Calculated properties

A Ga atom (bonded to 4 O; 3.22 Å from the defect) at interstitial H (charge -1; as H on metal; nearest metals Ga at 1.6 Å, Ga at 2.3 Å, Ga at 3.0 Å, Ga at 3.1 Å and Ga at 3.2 Å) in amorphous Ga2O3 was studied in r²SCAN (remark: not checked against measurements; a learned potential made the glass; usually not the lowest form at this charge; without the cell's charged background, about 0.2 eV higher per unit of positive charge; with the core hole its sign may differ), where its Ga 1s binding energy shift without final-state effects, relative to the Ga average in the defect-free film equals -0.18 eV and its initial-state ΔBE(Ga 1s) vs. the same atom without the defect equals -0.08 eV.
The reaction Si-O + HCl → Si-Cl + H-O of one molecule with one Si-O bond in vitreous Si4O5N2 (at a typical Si–O–Si linkage of 124°, breaking bond 1.62 Å, target Si bonded to 3 O and 1 N, leaving O to 2 Si) was studied in PBE0-D3(BJ) on r2SCAN+rVV10 geometries (remark: a learned potential made the glass), where its calculated E_g(Γ) before the molecule arrives equals 6.73 eV and its calculated Γ-point band gap of the supercell in the pre-reaction complex equals 6.34 eV.
Within DD-RSH-CAM, Co at an interstitial site in GaAlSb2 (gallium aluminum antimonide) (space group P-4m2, #115) (alloy with ordered site occupancies) (remark: a lower state may be missing; spin-orbit coupling matters here, and is left out; less sure for a partly filled d or f shell; a charge may not be stable; this method missed its lab check) is found to have an ε(2+/+) − E_v of 0.01 eV and an E_c − ε(2+/+) of 1.15 eV.
the aqueous conversion of [Co(C2HO4)(H2O)5]²⁺ (octahedral, singlet, ligand bound by 1 carboxyl O, protonated at carboxyl O) to [Co(C2HO4)(H2O)4]²⁺ (octahedral, quintet, ligand bound by 2 carboxyl O, protonated at carboxyl O) (balanced by liquid water; ligand, in any protonation state: oxalate) was studied in r2SCAN-D4/SMD//B3LYP-D4 with no outer waters (remark: not checked against measurements), where its ΔG° at 25 °C equals 39.7 kJ/mol.
Within binary-encounter-Bethe (BEB) theory on G0W0 levels//ωB97X-D3(BJ), gaseous OsF (name: osmium monofluoride) (remark: not checked against measurements) is found to have an electron-impact total ionization cross section (TICS) at 70 eV of 8.10 Å², an electron-impact total ionization cross section (TICS) at 100 eV of 7.91 Å², an electron-impact total ionization cross section (TICS) at 200 eV of 6.45 Å², an electron-impact total ionization cross section (TICS) at 500 eV of 3.92 Å² and an electron-impact total ionization cross section (TICS) at 1000 eV of 2.41 Å².
scission of surface-bound SiF2CH3 into surface-bound CH3 and SiF2 on the Co/Si termination of CoSi2(110) was studied in rev-vdW-DF2 (remark: this method missed its lab check), where its transition-state energy relative to the adsorbed reactant equals 0.80 eV.
Pd on the Si site in β-Si3N4 (charge +1, spin 1/2, about Cs symmetry, nucleus: N with 2 Si at 1.75 Å and 1 Pd at 1.83 Å, 1.83 Å from the atom with the most spin) was studied in PBEsol on HSE06 geometries, where its ¹⁴N isotropic hyperfine coupling constant equals 8.43 MHz, its ¹⁴N dipolar HFCC A_dip (A∥ = A_iso + 2A_dip) equals 6.12 MHz, its C_Q(¹⁴N) equals -1.43 MHz and its net spin within the atom's Voronoi cell equals 0.077 electrons.
Co on the Si site in zinc-blende SiGe (an ordered alloy, charge -2, spin 3/2, about Td symmetry, nucleus: Si with 4 Ge at 2.40 to 2.41 Å, 5.53 Å from the atom with the most spin, mean of 6 alike) was studied in PBEsol on HSE06 geometries, where its net spin within the atom's Voronoi cell equals 0.002 electrons.
Within ωB97M-V/SMD//B3LYP-D4, the Si-Si bond-breaking attack of OH⁻(aq) on the Si(SiH3)F2-SiH3 cluster model of silicon (associative pathway, 6 additional explicit waters, etchant concentration 1 mol/L) (remark: this method missed its lab check; the vibrations don't confirm a saddle) is found to have a gas-phase electronic contribution to ΔG‡ at 25 °C of 36.5 kJ/mol, a ΔΔG‡_solv (continuum model, 25 °C) of 9.7 kJ/mol, a ΔZPE‡ at 25 °C of -5.8 kJ/mol, a thermal enthalpy contribution to the Gibbs free energy of activation at 25 °C of -1.4 kJ/mol and a -TΔS term in the Gibbs free energy barrier at 25 °C of 2.0 kJ/mol.
Within ωB97M-V/C-PCM//B3LYP-D4, the Si-N cleavage reaction in silicon nitride wet etching by aqueous H2F3⁻ (model cluster Si(NH2)2(OH)-N(SiH3)2) (associative pathway, 3 additional explicit waters, etchant concentration 1 mol/L) (remark: this method missed its lab check; probably overstates the barrier, as another protonated group would leave first; ωB97M-V's Si-N barriers are far below those from measured etch rates) is found to have a Gibbs energy of activation at 25 °C taken as the largest increase from the reactants or any preceding minimum of 86.2 kJ/mol and a log₁₀(k_TST/s⁻¹) per bond (25 °C, [etchant] = 1 M) of -2.3.
Within DLPNO-CCSD(T)/CBS//B3LYP-D4 plus ωB97M-V/SMD solvation with no outer waters and a literature proton hydration energy, the acid dissociation [WO2(C2H4NO2)(C2H5NO2)(OH)] ⇌ [WO3(C2H4NO2)(C2H5NO2)]⁻ + H⁺ in water (ligand, in any protonation state: glycinate) (remark: the same calculation in ωB97M-V/SMD missed its lab check; the method's mean absolute error on like measurements is 4.4 log units) is found to have a pK_a at 25 °C of 7.1.
Within r²SCAN, Ni on the Zr site in baddeleyite (ZrO2) (spin magnetic moments of 1 and 2 μB in charge states -1 and -2, respectively) (remark: such values missed their lab check) is found to have a lattice relaxation energy in charge state -1, starting from the relaxed structure of charge state -2 of 0.92 eV, a Huang–Rhys factor on the q = -1 potential energy surface, starting from the q = -2 structure of 18, a ħω_eff, charge state q = -1, along the -1/-2 configuration coordinate of 42 meV, a lattice relaxation energy in charge state -2, starting from the relaxed structure of charge state -1 of 1.07 eV, a Huang–Rhys factor on the q = -2 potential energy surface, starting from the q = -1 structure of 23 and a ħω_eff, charge state q = -2, along the -1/-2 configuration coordinate of 40 meV.